Calculated properties

- V13Re2 [P-1]: r²SCAN crystallographic density Dx 8.55 g/cm3, E_hull (compound itself excluded from the hull) 4 meV atom⁻¹, crystal binding energy relative to isolated atoms 5.22 eV atom⁻¹, electronic DOS g(EF) 1.21 per eV per atom
- Ag2CuAsO4 [P1]: r2SCAN+rVV10 crystallographic density Dx 6.59 g/cm3, E_hull (compound itself excluded from the hull) 72 meV atom⁻¹, crystal binding energy relative to isolated atoms 3.88 eV atom⁻¹
- BiGa8As7 [F-43m]: r2SCAN+rVV10 crystallographic density Dx 5.70 g/cm3, crystal binding energy relative to isolated atoms 3.36 eV atom⁻¹
- InSnS3 [P-31m]: r2SCAN+rVV10 crystallographic density Dx 4.46 g/cm3, E_hull (compound itself excluded from the hull) 156 meV atom⁻¹, crystal binding energy relative to isolated atoms 3.56 eV atom⁻¹
- Ti3RhC2 [P63/mmc]: r²SCAN crystallographic density Dx 6.32 g/cm3, E_hull (compound itself excluded from the hull) 50 meV atom⁻¹, crystal binding energy relative to isolated atoms 6.67 eV atom⁻¹, electronic DOS g(EF) 0.31 per eV per atom
- Ta4Cu2O11 [C2/c]: r²SCAN crystallographic density Dx 8.18 g/cm3, E_hull (compound itself excluded from the hull) 34 meV atom⁻¹, crystal binding energy relative to isolated atoms 6.77 eV atom⁻¹
- CsPO3 [P2_1/c]: r2SCAN+rVV10 crystallographic density Dx 3.90 g/cm3, E_hull (compound itself excluded from the hull) -80 meV atom⁻¹, crystal binding energy relative to isolated atoms 5.07 eV atom⁻¹
- IrAl3 [P63/mmc]: PBEsol crystallographic density Dx 7.43 g/cm3, E_hull (compound itself excluded from the hull) 12 meV atom⁻¹, electronic DOS g(EF) 0.25 per eV per atom
- Au2Sr3 [R-3]: r²SCAN crystallographic density Dx 6.57 g/cm3, E_hull (compound itself excluded from the hull) -6 meV atom⁻¹, crystal binding energy relative to isolated atoms 3.13 eV atom⁻¹, electronic DOS g(EF) 0.54 per eV per atom
- thortveitite-type In2Ge2O7 [C2/m]: r²SCAN crystallographic density Dx 5.66 g/cm3, E_hull (compound itself excluded from the hull) -5 meV atom⁻¹, crystal binding energy relative to isolated atoms 4.79 eV atom⁻¹
- BaCuPO4F [P2_12_12_1]: r2SCAN+U crystallographic density Dx 5.02 g/cm3, E_hull (compound itself excluded from the hull) -27 meV atom⁻¹
- h-InYO3: r2SCAN+rVV10 crystallographic density Dx 6.02 g/cm3, E_hull (compound itself excluded from the hull) 4 meV atom⁻¹, crystal binding energy relative to isolated atoms 6.02 eV atom⁻¹
- HoIr3Ge7 [R-3c]: r2SCAN+rVV10 crystallographic density Dx 11.34 g/cm3, E_hull (compound itself excluded from the hull) -27 meV atom⁻¹, electronic DOS g(EF) 0.08 per eV per atom
- Mn2GeO4 [Fd-3m]: r2SCAN+U crystallographic density Dx 5.22 g/cm3, E_hull (compound itself excluded from the hull) 6 meV atom⁻¹ [experiment: Mn2GeO4 (δ, Sr2PbO4 type, Pbam): density 5.676 g/cm³ (X-ray density, quenched from high pressure, X-ray diffraction)]
- PtLa4Se3 [Cmmm]: r2SCAN+rVV10 crystallographic density Dx 7.26 g/cm3, E_hull (compound itself excluded from the hull) 26 meV atom⁻¹, crystal binding energy relative to isolated atoms 5.88 eV atom⁻¹, electronic DOS g(EF) 0.59 per eV per atom
- Ga3In2As3S3 [Pmm2]: r²SCAN crystallographic density Dx 4.61 g/cm3, E_hull (compound itself excluded from the hull) 27 meV atom⁻¹, crystal binding energy relative to isolated atoms 3.36 eV atom⁻¹
- C14 Laves phase Au2K [P6_3/mmc]: r²SCAN crystallographic density Dx 10.53 g/cm3, E_hull (compound itself excluded from the hull) -1 meV atom⁻¹, crystal binding energy relative to isolated atoms 2.90 eV atom⁻¹, electronic DOS g(EF) 0.22 per eV per atom
- MgZn4Se5 [Cmc21]: r²SCAN crystallographic density Dx 4.82 g/cm3, E_hull (compound itself excluded from the hull) 9 meV atom⁻¹, crystal binding energy relative to isolated atoms 2.99 eV atom⁻¹
- GaCuSeS [I2_12_12_1]: r²SCAN crystallographic density Dx 5.04 g/cm3, E_hull (compound itself excluded from the hull) 8 meV atom⁻¹, crystal binding energy relative to isolated atoms 3.69 eV atom⁻¹
- In2AuLa [I4/mmm]: r²SCAN crystallographic density Dx 9.18 g/cm3, E_hull (compound itself excluded from the hull) 59 meV atom⁻¹, crystal binding energy relative to isolated atoms 3.70 eV atom⁻¹, electronic DOS g(EF) 0.48 per eV per atom
- LuMn6AlGe5 [P6mm]: r²SCAN crystallographic density Dx 7.86 g/cm3, E_hull (compound itself excluded from the hull) 44 meV atom⁻¹, crystal binding energy relative to isolated atoms 3.86 eV atom⁻¹, electronic DOS g(EF) 0.31 per eV per atom
- Rh2Ba [Fd-3m]: r²SCAN crystallographic density Dx 9.39 g/cm3, E_hull (compound itself excluded from the hull) 42 meV atom⁻¹, crystal binding energy relative to isolated atoms 4.46 eV atom⁻¹, electronic DOS g(EF) 0.80 per eV per atom
- MnMg3Te4 [P-3m1]: r²SCAN crystallographic density Dx 5.09 g/cm3, E_hull (compound itself excluded from the hull) 67 meV atom⁻¹, crystal binding energy relative to isolated atoms 3.06 eV atom⁻¹
- HgCd2S3 [Cc]: r2SCAN+rVV10 crystallographic density Dx 5.72 g/cm3, E_hull (compound itself excluded from the hull) 18 meV atom⁻¹, crystal binding energy relative to isolated atoms 2.69 eV atom⁻¹